With r2SCAN meta-GGA, we obtain for NbO [Pm-3m] a shear modulus of 159 GPa and a Young's modulus of 395 GPa. With DD-RSH-CAM with spin-orbit coupling, we obtain for BaSnO3 [R-3] a calculated excess of the least direct gap over the band gap by DD-RSH-CAM of 0.36 eV. Calculations on the (211) facet of cubic perovskite BaFeO₃ with r2SCAN meta-GGA yield an adsorption energy of H by r2SCAN of -1.284 eV, an adsorption energy of CO by r2SCAN of -0.24 eV and an adsorption energy of H less that of CO by r2SCAN of -1.04 eV. With a fit to the RPA's screening (on r²SCAN's bands), we obtain for ZrGe₂O₆ [Pbcn, no. 60] an inverse range of the screening of 1.49 Å⁻¹. With r2SCAN meta-GGA, we obtain for CaSiTeO₆ [P312, no. 149] a shear modulus of 71 GPa and a Young's modulus of 180 GPa. With r2SCAN meta-GGA, we obtain for the (0001) surface of Sr2NiGa [R3m] (no spin) a surface energy of 0.30 J/m². Calculations on the (111) facet of RbCuTe₂ [P4/nmm, no. 129] with r²SCAN+rVV10 yield a surface energy of 0.39 J/m². Calculations on the (11-20) surface of Zr4Al3 [P6/mmm] with r2SCAN meta-GGA yield a work function of 4.20 eV.